First-principles data

DFT-HSE06 predicts that the carbon–silicon complex (C_O–Si_Hf) in ferroelectric orthorhombic HfO2 (charge +1, spin 1/2, on the O site with 4 Hf at a mean 2.18 Å, about C1 symmetry, nucleus: Hf with 6 O at 1.99 to 2.28 Å and 1 C at 2.35 Å, 2.35 Å from the atom with the most spin) (remark: the electron may be partly the host's own; the isotropic part lacks core polarization) has an A_iso(¹⁷⁷Hf) of -9.78 MHz and a ¹⁷⁷Hf dipolar HFC A_dip (A∥ = A_iso + 2A_dip) of -0.76 MHz.